First-principles data

InB3O6 (space group C2), (021) surface
functional: r2SCAN
surface energy σ: 0.92 J/m2

orthorhombic Ca3Pd2Bi3 (space group Cmcm), (001) face
functional: r2SCAN+rVV10
surface energy σ: 0.77 J/m2

Nd2Co3Al9 (space group Cmcm), (110) surface, no spin
functional: r2SCAN
surface energy σ: 1.62 J/m2

TmFe2Al (space group Pmma), (001) surface
functional: r2SCAN
surface energy σ: 1.19 J/m2

rhombohedral BaMg6O(PO4)4 (space group R-3m), (11-20) face
functional: r2SCAN
remark: perhaps lowered by a distortion
surface energy σ: 0.68 J/m2

triclinic SbTe2F6 (space group P-1), (100) face
functional: r2SCAN+rVV10
surface energy σ: 0.18 J/m2

orthorhombic Ru2Ge (space group Pnma), (013) face
functional: r2SCAN
surface energy σ: 1.92 J/m2

Ti3Nb13 (space group Pm-3m), (321) surface
functional: r2SCAN
surface energy σ: 2.33 J/m2

monoclinic LiTa3O8 (space group P21/c), (001) face
functional: r2SCAN
surface energy σ: 0.95 J/m2

hexagonal HoPdIn (space group P-62m), (11-21) face
functional: r2SCAN
surface energy σ: 1.16 J/m2

tetragonal Mn5SiB2 (space group I4/mcm), (213) face
functional: r2SCAN
surface energy σ: 2.31 J/m2

rhombohedral TlErTe2 (space group R-3m), (0001) face
functional: r2SCAN+rVV10
surface energy σ: 0.33 J/m2

KSn3Te4 (space group Cmmm), (010) surface, another cut
functional: r2SCAN+rVV10
surface energy σ: 0.27 J/m2

trigonal Bi2FeO6 (space group P321), (10-11) face
functional: r2SCAN
remark: may be polar
surface energy σ: 0.53 J/m2

rhombohedral Sb4Se3 (space group R-3m), (0001) face
functional: r2SCAN+rVV10
surface energy σ: 0.19 J/m2

orthorhombic BaIrAs2 (space group Cmcm), (131) face
functional: r2SCAN+rVV10
surface energy σ: 0.88 J/m2

Sc6Mg2N (space group Fm-3m), (100) surface
functional: r2SCAN
surface energy σ: 1.24 J/m2

tetragonal MgPt5P (space group P4/mmm), (001) face
functional: r2SCAN
surface energy σ: 1.39 J/m2

tetragonal YAlSi (space group I41md), (112) face
functional: r2SCAN+rVV10
surface energy σ: 1.23 J/m2

monoclinic Nb2Ni7 (space group C2/m), (130) face, spin polarization neglected
functional: r2SCAN
surface energy σ: 2.54 J/m2

monoclinic ZrW2O8 (space group C2/c), (111) face
functional: r2SCAN
surface energy σ: 0.80 J/m2

rhombohedral Ca2Pd3Ge (space group R-3m), (11-23) face
functional: r2SCAN
surface energy σ: 1.05 J/m2

HgCdS2 (space group P3m1), (01-12) surface
functional: r2SCAN+rVV10
surface energy σ: 0.56 J/m2

Dy5Zn3 (space group I4/mcm), (103) surface
functional: r2SCAN
surface energy σ: 1.21 J/m2